Relaxed structures from a DFT study of the reaction O-H* + O-Y(MeCp)2* → (O)2Y(MeCp)* + MeCpH (later ligand exchange; following O-H* + Y(MeCp)3 → O-Y(MeCp)2* + MeCpH; the grafted Y is bonded to one O and one OH of the surface) on amorphous SiO2 with 4.1 OH per nm²

They can include metastable forms, forms that only their symmetry keeps from distorting, and reference structures, such as a clean host or a free molecule. Many lattices were held, and may come from another functional. Learned potentials proposed many of the starting structures, and made any amorphous part.

A slab (6 C, 17 H, 60 O, 29 Si and 1 Y atoms), relaxed in r2SCAN+rVV10 with the first 34 atoms held:
113
Lattice="12.0481 0 0 -0.1842 12.0409 0 0 0 27.5" pbc="T T F"
H 6.495 8.504 6
H 1.397 2.37 6.221
H 5.891 4.253 6.189
H 11.44 11.547 6.236
O 0.269 11.59 6.618
O 0.771 2.226 6.933
O 8.161 3.645 7.092
H 10.634 4.226 7.212
Si 6.606 3.958 7.436
Si 6.571 8.685 7.449
Si 0.771 0.764 7.654
O 7.192 10.182 7.744
H 2.94 4.14 7.884
Si 9.444 3.98 8.027
O 5.941 2.668 8.148
O 7.549 7.546 8.092
O 5.076 8.57 8.086
O 2.237 0.405 8.21
O 6.488 5.182 8.481
O 9.145 0.083 8.704
O 11.695 0.874 8.784
O 9.067 5.368 8.81
O 3.884 10.753 8.875
O 9.703 2.679 8.951
Si 7.654 6.183 8.968
Si 7.948 10.878 9
Si 3.326 0.06 9.346
Si 10.2 1.178 9.301
Si 4.285 9.267 9.312
O 8.806 9.659 9.647
O 2.968 8.441 9.835
O 6.863 11.426 10.101
O 5.329 9.28 10.562
O 2.308 11.819 10.685
Si 3.006 4.274 9.319
O 3.007 5.871 9.447
O 4.476 1.16 9.659
Si 5.362 2.514 9.669
O 4.374 3.74 9.999
O 1.789 3.525 10.087
Si 2.844 7.013 10.543
O 7.341 6.384 10.557
O 6.517 2.632 10.821
O 10.299 1.071 10.905
O 1.372 6.801 11.192
Si 9.203 9.485 11.208
O 11.712 3.23 11.508
O 10.679 10.032 11.479
Si 1.28 3.275 11.61
O 4.131 7.013 11.553
O 9.036 7.953 11.645
Si 7.081 11.461 11.72
O 9.022 3.156 11.799
Si 10.436 2.333 11.922
Si 4.966 8.385 11.906
Si 7.581 2.432 12.031
Si 7.709 7.086 11.969
Si 1.997 0.27 12.138
O 7.874 0.854 12.125
O 8.169 10.345 12.094
O 1.956 1.907 12.203
O 0.312 11.802 12.355
O 1.695 4.573 12.512
O 6.407 7.941 12.494
Si 1.138 6.104 12.637
O 5.828 11.229 12.716
Si 11.402 10.599 12.806
O 3.966 9.209 12.866
O 8.08 6.13 13.235
O 11.69 6.057 13.258
O 2.732 11.582 13.26
O 10.725 1.812 13.408
H 3.888 5.552 13.416
O 0.175 9.328 13.365
O 7.095 2.845 13.549
O 1.894 7.17 13.623
H 3.761 2.908 13.945
O 10.359 11.23 13.887
Si 3.341 10.238 13.958
Si 1.1 8.42 14.331
C 3.908 5.096 14.396
Si 5.938 11.26 14.377
Si 10.315 0.688 14.502
O 8.758 8.327 14.536
H 7.56 9.631 14.619
C 3.863 3.704 14.674
Si 8.537 6.711 14.74
O 6.206 0.751 14.857
O 8.787 1.04 14.876
Si 7.391 1.842 14.929
Si 11.521 6.192 14.9
O 2.245 9.434 14.86
O 4.528 10.691 14.933
H 9.456 8.755 15.045
O 7.194 10.469 14.954
Y 6.27 4.578 15.243
O 9.956 6.068 15.199
O 0.074 7.668 15.352
C 4.008 5.784 15.626
O 0.234 4.996 15.674
O 7.39 6.289 15.734
O 11.288 0.756 15.789
H 1.19 5.041 15.795
H 4.077 6.858 15.757
H 3.818 1.38 16.096
O 7.232 2.89 16.094
C 3.952 3.517 16.072
H 11.273 1.553 16.326
C 4.066 4.811 16.657
C 3.901 2.211 16.799
H 4.799 2.042 17.4
H 3.04 2.173 17.474
H 4.145 5.016 17.718

A slab (6 C, 17 H, 60 O, 29 Si and 1 Y atoms), relaxed in r2SCAN+rVV10 with the first 34 atoms held:
113
Lattice="12.0481 0 0 -0.1842 12.0409 0 0 0 27.5" pbc="T T F"
H 6.495 8.504 6
H 1.397 2.37 6.221
H 5.891 4.253 6.189
H 11.44 11.547 6.236
O 0.269 11.59 6.618
O 0.771 2.226 6.933
O 8.161 3.645 7.092
H 10.634 4.226 7.212
Si 6.606 3.958 7.436
Si 6.571 8.685 7.449
Si 0.771 0.764 7.654
O 7.192 10.182 7.744
H 2.94 4.14 7.884
Si 9.444 3.98 8.027
O 5.941 2.668 8.148
O 7.549 7.546 8.092
O 5.076 8.57 8.086
O 2.237 0.405 8.21
O 6.488 5.182 8.481
O 9.145 0.083 8.704
O 11.695 0.874 8.784
O 9.067 5.368 8.81
O 3.884 10.753 8.875
O 9.703 2.679 8.951
Si 7.654 6.183 8.968
Si 7.948 10.878 9
Si 3.326 0.06 9.346
Si 10.2 1.178 9.301
Si 4.285 9.267 9.312
O 8.806 9.659 9.647
O 2.968 8.441 9.835
O 6.863 11.426 10.101
O 5.329 9.28 10.562
O 2.308 11.819 10.685
Si 3.006 4.273 9.32
O 3.005 5.87 9.45
O 4.476 1.16 9.66
Si 5.362 2.515 9.669
O 4.374 3.741 9.999
O 1.789 3.523 10.087
Si 2.844 7.013 10.545
O 7.34 6.384 10.557
O 6.516 2.633 10.821
O 10.298 1.07 10.905
O 1.372 6.805 11.196
Si 9.203 9.484 11.207
O 11.712 3.229 11.508
O 10.681 10.027 11.476
Si 1.28 3.274 11.611
O 4.129 7.014 11.556
O 9.034 7.953 11.647
Si 7.082 11.461 11.72
O 9.022 3.155 11.802
Si 10.436 2.332 11.922
Si 4.965 8.387 11.907
Si 7.58 2.432 12.031
Si 7.706 7.086 11.97
Si 1.997 0.27 12.138
O 7.873 0.855 12.126
O 8.172 10.348 12.094
O 1.955 1.908 12.205
O 0.312 11.801 12.352
O 1.693 4.573 12.512
O 6.406 7.944 12.496
Si 1.138 6.103 12.64
O 5.83 11.227 12.718
Si 11.405 10.595 12.802
O 3.965 9.212 12.866
O 8.075 6.13 13.236
O 11.689 6.06 13.26
O 2.73 11.584 13.262
O 10.728 1.809 13.407
H 3.879 5.535 13.434
O 0.181 9.326 13.359
O 7.097 2.844 13.55
O 1.896 7.165 13.629
O 10.361 11.223 13.884
H 3.78 2.887 13.957
Si 3.34 10.241 13.958
Si 1.103 8.419 14.331
C 3.905 5.076 14.412
Si 5.938 11.258 14.379
Si 10.317 0.682 14.499
O 8.752 8.331 14.538
H 7.562 9.628 14.629
C 3.873 3.682 14.688
Si 8.533 6.715 14.742
O 6.21 0.75 14.858
O 8.79 1.032 14.872
Si 7.397 1.838 14.928
Si 11.518 6.196 14.901
O 2.246 9.434 14.861
O 4.526 10.696 14.934
H 9.464 8.755 15.03
O 7.19 10.465 14.96
Y 6.275 4.573 15.247
O 9.953 6.075 15.2
O 0.073 7.672 15.352
C 4.003 5.762 15.644
O 0.231 5.003 15.679
O 7.387 6.293 15.735
O 11.289 0.747 15.786
H 1.185 5.056 15.813
H 4.066 6.835 15.775
H 3.924 1.352 16.11
O 7.244 2.886 16.094
C 3.971 3.494 16.085
H 11.28 1.547 16.318
C 4.076 4.786 16.672
C 3.932 2.188 16.812
H 3.036 2.116 17.436
H 4.799 2.058 17.465
H 4.163 4.988 17.734

A slab (6 C, 17 H, 60 O, 29 Si and 1 Y atoms), relaxed in r2SCAN+rVV10 with the first 34 atoms held:
113
Lattice="12.0481 0 0 -0.1842 12.0409 0 0 0 27.5" pbc="T T F"
H 6.495 8.504 6
H 1.397 2.37 6.221
H 5.891 4.253 6.189
H 11.44 11.547 6.236
O 0.269 11.59 6.618
O 0.771 2.226 6.933
O 8.161 3.645 7.092
H 10.634 4.226 7.212
Si 6.606 3.958 7.436
Si 6.571 8.685 7.449
Si 0.771 0.764 7.654
O 7.192 10.182 7.744
H 2.94 4.14 7.884
Si 9.444 3.98 8.027
O 5.941 2.668 8.148
O 7.549 7.546 8.092
O 5.076 8.57 8.086
O 2.237 0.405 8.21
O 6.488 5.182 8.481
O 9.145 0.083 8.704
O 11.695 0.874 8.784
O 9.067 5.368 8.81
O 3.884 10.753 8.875
O 9.703 2.679 8.951
Si 7.654 6.183 8.968
Si 7.948 10.878 9
Si 3.326 0.06 9.346
Si 10.2 1.178 9.301
Si 4.285 9.267 9.312
O 8.806 9.659 9.647
O 2.968 8.441 9.835
O 6.863 11.426 10.101
O 5.329 9.28 10.562
O 2.308 11.819 10.685
Si 2.999 4.298 9.327
O 2.994 5.893 9.474
O 4.469 1.167 9.663
Si 5.354 2.526 9.663
O 4.365 3.751 9.986
O 1.79 3.583 10.142
O 7.301 6.467 10.514
Si 2.858 7.027 10.584
O 6.517 2.674 10.789
O 10.386 1.129 10.897
Si 9.161 9.475 11.232
O 1.427 6.801 11.319
O 10.641 10.007 11.538
O 11.736 3.328 11.585
O 4.135 7.045 11.595
O 9.041 3.209 11.745
Si 1.307 3.316 11.668
Si 7.098 11.529 11.709
O 8.987 7.965 11.753
O 7.997 0.9 11.908
Si 10.452 2.407 11.901
Si 4.982 8.406 11.929
Si 7.608 2.459 11.968
Si 7.654 7.056 11.972
Si 1.999 0.284 12.128
O 8.145 10.372 12.125
O 1.939 1.914 12.219
O 0.321 11.78 12.323
O 6.411 7.959 12.528
O 1.767 4.558 12.64
Si 1.237 6.095 12.771
Si 11.477 10.545 12.802
O 5.879 11.446 12.772
O 4.02 9.284 12.887
O 7.942 5.886 13.024
O 0.312 9.28 13.277
O 2.722 11.616 13.266
O 10.747 1.782 13.363
O 11.778 6.081 13.373
O 7.093 2.731 13.478
O 2.005 7.138 13.773
Si 3.37 10.3 13.971
O 10.538 11.179 14.001
Si 10.23 0.646 14.36
O 9.659 4.31 14.426
Si 8.699 5.582 14.427
Si 1.192 8.439 14.354
H 7.82 10.204 14.371
Si 5.925 11.377 14.437
O 8.644 0.73 14.5
Si 7.451 1.839 14.825
O 9.679 6.885 14.763
Si 11.241 6.525 14.851
O 2.286 9.493 14.892
O 7.051 10.333 14.935
O 4.511 10.809 14.966
O 6.199 0.83 15.051
O 0.1 7.794 15.383
O 7.681 5.497 15.705
O 10.855 1.229 15.798
H 7.286 4.616 15.823
O 11.513 5.347 16.01
O 7.877 2.728 16.058
Y 9.91 3.461 16.409
H 10.863 0.652 16.569
H 0.047 5.64 16.72
H 8.01 0.906 18.098
H 9.522 0.08 18.52
H 11.729 1.63 18.613
C 10.981 2.414 18.662
C 11.25 3.803 18.689
H 0.187 4.254 18.675
C 8.859 0.91 18.788
C 9.582 2.22 18.767
C 10.013 4.479 18.813
C 8.99 3.501 18.86
H 7.927 3.698 18.927
H 9.869 5.551 18.874
H 8.471 0.688 19.787

A slab (6 C, 17 H, 60 O, 29 Si and 1 Y atoms), relaxed in r2SCAN+rVV10 with the first 34 atoms held:
113
Lattice="12.0481 0 0 -0.1842 12.0409 0 0 0 27.5" pbc="T T F"
H 6.495 8.504 6
H 1.397 2.37 6.221
H 5.891 4.253 6.189
H 11.44 11.547 6.236
O 0.269 11.59 6.618
O 0.771 2.226 6.933
O 8.161 3.645 7.092
H 10.634 4.226 7.212
Si 6.606 3.958 7.436
Si 6.571 8.685 7.449
Si 0.771 0.764 7.654
O 7.192 10.182 7.744
H 2.94 4.14 7.884
Si 9.444 3.98 8.027
O 5.941 2.668 8.148
O 7.549 7.546 8.092
O 5.076 8.57 8.086
O 2.237 0.405 8.21
O 6.488 5.182 8.481
O 9.145 0.083 8.704
O 11.695 0.874 8.784
O 9.067 5.368 8.81
O 3.884 10.753 8.875
O 9.703 2.679 8.951
Si 7.654 6.183 8.968
Si 7.948 10.878 9
Si 3.326 0.06 9.346
Si 10.2 1.178 9.301
Si 4.285 9.267 9.312
O 8.806 9.659 9.647
O 2.968 8.441 9.835
O 6.863 11.426 10.101
O 5.329 9.28 10.562
O 2.308 11.819 10.685
Si 3.015 4.299 9.331
O 3.025 5.895 9.463
O 4.472 1.161 9.658
Si 5.361 2.512 9.662
O 4.38 3.742 9.994
O 1.8 3.611 10.16
O 7.311 6.457 10.519
Si 2.859 7.022 10.577
O 6.54 2.607 10.781
O 10.35 1.101 10.903
Si 9.188 9.475 11.218
O 1.416 6.794 11.282
O 10.661 10.034 11.491
O 11.727 3.283 11.562
O 4.14 7.031 11.587
Si 1.295 3.325 11.677
O 9.015 7.963 11.731
Si 7.096 11.492 11.706
O 9.036 3.175 11.779
Si 10.45 2.365 11.924
Si 4.983 8.395 11.92
O 7.975 0.853 12.045
Si 7.606 2.425 11.987
Si 7.679 7.065 11.964
Si 2.005 0.296 12.135
O 8.142 10.336 12.112
O 1.965 1.933 12.218
O 0.317 11.83 12.357
O 6.419 7.953 12.521
O 1.687 4.586 12.658
Si 1.163 6.137 12.749
O 5.846 11.351 12.725
Si 11.417 10.613 12.796
O 4 9.257 12.868
O 8.009 5.921 13.035
O 11.695 6.189 13.325
O 0.255 9.363 13.311
O 2.753 11.624 13.258
O 10.727 1.82 13.409
O 7.048 2.756 13.471
O 1.945 7.187 13.734
O 10.35 11.237 13.869
Si 3.371 10.287 13.953
H 7.848 10.147 14.233
Si 1.149 8.491 14.347
Si 5.943 11.308 14.381
Si 10.274 0.696 14.477
Si 8.496 5.821 14.584
O 8.739 1.058 14.837
Si 7.337 1.888 14.846
O 9.263 4.38 14.835
O 9.68 6.923 14.832
Si 11.258 6.571 14.878
O 2.281 9.508 14.878
O 7.168 10.387 14.874
O 4.554 10.722 14.946
O 6.18 0.771 14.963
H 8.707 3.772 15.359
O 0.088 7.851 15.395
O 7.261 5.973 15.584
H 10.974 4.625 15.704
O 11.201 0.758 15.807
O 11.605 5.343 15.881
O 7.269 2.917 16.067
H 11.163 1.556 16.338
Y 6.369 4.64 16.881
H 9.85 4.339 18.216
H 9.091 2.734 18.299
H 8.268 6.508 18.648
C 9.181 3.701 18.802
C 7.553 5.731 18.892
C 7.841 4.343 18.984
C 6.174 5.923 19.15
H 5.657 6.874 19.159
C 6.627 3.684 19.306
H 6.512 2.614 19.436
C 5.6 4.653 19.404
H 4.565 4.461 19.659
H 9.664 3.526 19.769
